Li2SiF6 (P321): theory against experiment

Lattice constant a
- calculated, DFT-r2SCAN: 8.165 Å
- calculated, DFT-HSE06: 8.226 Å
- lab: 8.219 Å (trigonal, X-ray diffraction)

Density
- calculated, r²SCAN+rVV10: 3.05 g/cm³
- calculated, DFT-HSE06: 2.9 g/cm³
- calculated, DFT-r2SCAN: 2.99 g/cm³
- lab: 2.8 g/cm³ (hexagonal)
- lab: 2.914 g/cm³ (trigonal, X-ray density)

Formation energy
- calculated, PET-MAD-S 1.6 (machine-learned potential): -3.4 eV/atom
- calculated, DFT-HSE06: -3.281 eV/atom
- calculated, r²SCAN+D3(BJ): -3.408 eV/atom
- calculated, SevenNet-l3i5+D3(BJ) (machine-learned potential): -3.202 eV/atom
- calculated, DFT-r2SCAN: -3.384 eV/atom
- calculated, r²SCAN+rVV10: -3.421 eV/atom
- calculated, DFT-PBEsol: -3.168 eV/atom
- lab: -2880 kJ/mol, or -3.317 eV/atom (formation enthalpy, 298.15 K)
- lab: -704.4 kcal/mol, or -3.394 eV/atom (formation enthalpy, 298 K)
- lab: -688.9 kcal/mol, or -3.319 eV/atom (formation enthalpy, 298 K)